We ran DFT (r2SCAN) on an nitrogen vacancy in an O-rich TaN(001)/a-Al2O3/TaN(001) stack (4.8 additional O per nm²) (electrode side of interface 1, 4.4 Å from the interface, 6 Ta neighbours, 8.0×10¹³ /cm²) (remark: one site in one model; only its sign was checked against measurements) and found that its change in the barrier to electrons at the gate electrode (positive when the effective work function goes up) is 0.13 eV.
When N on O's site in a stack of orthorhombic Hf0.5Zr0.5O2 between TiN(111) electrodes with 5.6 more O per nm² (4.0 Å from the electrode's outer plane at interface 1, in the orthorhombic Hf0.5Zr0.5O2, at a site bonded to 2 Hf + 1 Zr, 6.3×10¹³ per cm²) is calculated with hybrid DFT (HSE06) (remark: one site in one model; run without spin; only its sign was checked against measurements), the change in the barrier to electrons at the gate electrode (positive when the effective work function goes up) is 0.22 eV.
When N on O's site in a stack of orthorhombic Hf0.5Zr0.5O2 between W(001) electrodes with 6.0 more O per nm² (interface #2, 1.3 Å from the electrode's outermost atomic layer, first shell of 1 Hf and 2 W, 7.5×10¹³/cm²) is calculated with LAK (remark: one site in one model; only its sign was checked against measurements), the change in the barrier to electrons at the gate electrode (positive when the effective work function goes up) is 0.05 eV.
We ran hybrid DFT (HSE06) on an O vacancy in a stack of amorphous HfO2 between TiN(001) electrodes (2.0 Å from the electrode's outer plane at interface 1, at a site bonded to 2 Hf + 1 Ti, 8.6×10¹³ per cm²) (remark: one site in one model; only its sign was checked against measurements) and found that its change in the barrier to electrons at the gate electrode (positive when the effective work function goes up) is -0.04 eV.
When O interstitial in an Pt(111)/amorphous Al2O3/Pt(111) stack (d = 1.5 Å from the electrode's outermost plane, interface 2, 9.9×10¹³ cm^-2) is calculated with DFT (PBEsol) (remark: one site in one model; includes a wider rearrangement of the stack; only its sign was checked against measurements), the change in the barrier to electrons at the gate electrode (positive when the effective work function goes up) is 0.02 eV.
When F substituting for O in a TiN(001)/monoclinic ZrO2(010)/TiN(001) stack (interface #1, 2.0 Å from the electrode's outermost atomic layer, first shell of 1 Ti and 2 Zr, 9.2×10¹³/cm²) is calculated with DFT (r2SCAN) (remark: one site in one model; the oxide holds a little charge at the Fermi level; only its sign was checked against measurements), the change in the barrier to electrons at the gate electrode (positive when the effective work function goes up) is -0.09 eV.
When La substituting for Al in amorphous Al2O3 sandwiched between Mo(110) electrodes (site 2.7 Å from the electrode's outer plane (interface 1), 4 O neighbours, 8.9×10¹³ /cm²) is calculated with hybrid DFT (HSE06) (remark: one site in one model; includes a wider rearrangement of the stack; only its sign was checked against measurements), the change in the barrier to electrons at the gate electrode (positive when the effective work function goes up) is 0.17 eV.
We ran DFT (r2SCAN) on single missing O atom in a stack of amorphous ZrO2 between two Pt(111) electrodes (interface #2, 2.1 Å from the electrode's outermost atomic layer, first shell of 1 Pt and 3 Zr, 9.9×10¹³/cm²) (remark: one site in one model; includes a wider rearrangement of the stack; only its sign was checked against measurements) and found that its change in the barrier to electrons at the gate electrode (positive when the effective work function goes up) is -0.15 eV.
When interstitial O in a stack of amorphous HfO2 and amorphous SiO2 between TiN(001) electrodes with 1.7 more O per nm² (3.2 Å inside the electrode from interface 1 (with the amorphous HfO2), 8.6×10¹³ per cm²) is calculated with DFT (r2SCAN) (remark: one site in one model; only its sign was checked against measurements), the change in the barrier to electrons at the gate electrode (positive when the effective work function goes up) is -0.03 eV.
We ran DFT (r2SCAN) on V_N in a TiN(001)/a-Ta2O5/TiN(001) stack (electrode surface layer at interface 1, local coordination 1×Ta + 5×Ti, areal concentration 8.6×10¹³ cm⁻²) (remark: one site in one model; the oxide holds a little charge at the Fermi level; only its sign was checked against measurements) and found that its change in the barrier to electrons at the gate electrode (positive when the effective work function goes up) is -0.01 eV.
We ran DFT (PBEsol) on H interstitial in an electrode/dielectric/electrode stack of (001)-oriented monoclinic HfO2 between TaN(001) (d = 1.8 Å from the electrode's outermost plane, interface 1, 7.5×10¹³ cm^-2) (remark: one site in one model; includes a wider rearrangement of the stack; only its sign was checked against measurements) and found that its change in the barrier to electrons at the gate electrode (positive when the effective work function goes up) is 0.00 eV.
When F substituting for O in a stack of amorphous SiO2 sandwiched between W(110) electrodes, with 1.8 nm⁻² of excess O (interface #1, 3.0 Å from the electrode's outermost atomic layer, first shell of 1 Si and 2 W, 8.8×10¹³/cm²) is calculated with hybrid DFT (HSE06) (remark: one site in one model; the defect moves or rebonds away from this site; includes a wider rearrangement of the stack; only its sign was checked against measurements), the change in the barrier to electrons at the gate electrode (positive when the effective work function goes up) is 0.19 eV.
When La on Hf's site in a stack of monoclinic HfO2(001) between Ti3AlC(001) electrodes (2.8 Å from the electrode's outer plane at interface 1, at a site bonded to 6 O, 7.5×10¹³ per cm²) is calculated with LAK (remark: one site in one model; only its sign was checked against measurements), the change in the barrier to electrons at the gate electrode (positive when the effective work function goes up) is 0.15 eV.
We ran DFT (PBEsol) on interstitial H in a stack of monoclinic HfO2(010) between W(110) electrodes with 5.6 more O per nm² (d = 1.3 Å from the electrode's outermost plane, interface 1, 9.4×10¹³ cm^-2) (remark: one site in one model; only its sign was checked against measurements) and found that its change in the barrier to electrons at the gate electrode (positive when the effective work function goes up) is -0.03 eV.
When the H_O substitutional defect in the TaC(001)/m-HfO2(001)/TaC(001) heterostructure (interface #1, 1.9 Å from the electrode's outermost atomic layer, first shell of 2 Hf and 1 Ta, 7.5×10¹³/cm²) is calculated with hybrid DFT (HSE06) (remark: one site in one model; includes another atom's leaving its site; includes a wider rearrangement of the stack; only its sign was checked against measurements), the change in the barrier to electrons at the gate electrode (positive when the effective work function goes up) is 0.00 eV.
We ran DFT (PBEsol) on the Al_Ru defect in an MIM stack of amorphous SiO2 between Ru(0001) electrodes with an excess of 1.1 O/nm² (electrode surface layer at interface 1, local coordination 1×O + 9×Ru, areal concentration 10.5×10¹³ cm⁻²) (remark: one site in one model; only its sign was checked against measurements) and found that its change in the barrier to electrons at the gate electrode (positive when the effective work function goes up) is -0.06 eV.
We ran hybrid DFT (HSE06) on O interstitial in an Pt(111)/amorphous SiO2/Pt(111) stack (within the electrode, d = 3.9 Å from interface 1, 9.9×10¹³ cm^-2) (remark: one site in one model; includes a wider rearrangement of the stack; run without spin; only its sign was checked against measurements) and found that its change in the barrier to electrons at the gate electrode (positive when the effective work function goes up) is 0.00 eV.
When an nitrogen vacancy in an O-rich TaN(001)/a-SiO2/TaN(001) stack (4.0 additional O per nm²) (electrode plane in contact with the oxide, interface 1, first shell of 5 Ta, defect coverage 8.0×10¹³ cm⁻²) is calculated with LAK (remark: one site in one model; only its sign was checked against measurements), the change in the barrier to electrons at the gate electrode (positive when the effective work function goes up) is -0.02 eV.
We ran DFT (PBEsol) on substitutional Al_Hf in a Mo(110)/m-HfO2(010)/Mo(110) stack with 5.6 excess O atoms per nm² (interface #1, 3.3 Å from the electrode's outermost atomic layer, in the monoclinic phase of HfO2, CN = 7 (O), 9.4×10¹³/cm²) (remark: one site in one model; includes another atom's leaving its site; only its sign was checked against measurements) and found that its change in the barrier to electrons at the gate electrode (positive when the effective work function goes up) is 0.04 eV.
When H replacing O in the TiN(001) / a-SiO2 / TiN(001) stack with 1.7 O atoms per nm² in excess (interface #1, 2.0 Å from the electrode's outermost atomic layer, first shell of 2 Si and 1 Ti, 8.6×10¹³/cm²) is calculated with DFT (PBEsol) (remark: one site in one model; another form of the defect shifts it differently; only its sign was checked against measurements), the change in the barrier to electrons at the gate electrode (positive when the effective work function goes up) is 0.14 eV.